Simulation summary

formula; symmetry; case; functional; remark; result
CaGa₂SnAs₄; I4̄2m; temperature: 300; Boltzmann equation in the hybrid HSE06; -; "HSE06-BTE ⟨κ_l⟩ at 300 K 3.33 W m⁻¹ K⁻¹; lowest directional lattice thermal conductivity at 300 K from the Boltzmann transport equation with HSE06 2.96 W m⁻¹ K⁻¹; max-to-min anisotropy ratio of the phonon thermal conductivity at 300 K from HSE06 BTE calculations 1.19; HSE06-BTE average phonon linewidth normalized by frequency at 300 K 1.53 %; coherence (tunnelling) conductivity normalised to total κ_L at 300 K (HSE06 + BTE) 4.33 %"
(101̄0)-oriented SrAg₄Cd surface; P6̄m2; -; r²SCAN; -; surface energy σ 0.75 J/m2
K₂CuNbS₄; Fddd; -; HSE06; -; theoretical direct band gap 3.21 eV
Al₂BiSb; P4̄m2; -; r²SCAN+rVV10; -; "shear modulus μ 29 GPa; modulus of elasticity in tension 73 GPa"
Fe₅SiO₈; R3m; -; r²SCAN+U; -; bulk modulus K 184 GPa
(100)-oriented Sm₂MgSe₄ surface; Fd3̄m; -; r²SCAN; may be polar; surface energy σ 0.67 J/m2
Na2ZrTeO6; P21/c; (110) surface; r²SCAN; -; surface energy σ 1.28 J/m2
ordered Mg₀.₅Zn₀.₅TiO₃; R3; -; HSE06; -; "lattice contribution to the a-axis thermal conductivity at 300 K (HSE06 + BTE) 6.24 W m⁻¹ K⁻¹; b-axis lattice thermal conductivity at 300 K (HSE06, phonon BTE) 6.24 W m⁻¹ K⁻¹; κ_L along c at 300 K (HSE06, phonon BTE) 5.30 W m⁻¹ K⁻¹; mean free path above which phonons carry half of the heat at 300 K (Boltzmann transport, HSE06) 43.8 nm; isotropic average of κ_l at 300 K in the absence of isotopic disorder (HSE06 Boltzmann transport calculation) 5.98 W m⁻¹ K⁻¹; fraction of the scattering of heat-carrying phonons arising from four-phonon (4ph) processes in an HSE06 Boltzmann transport calculation at 300 K 11.0 %"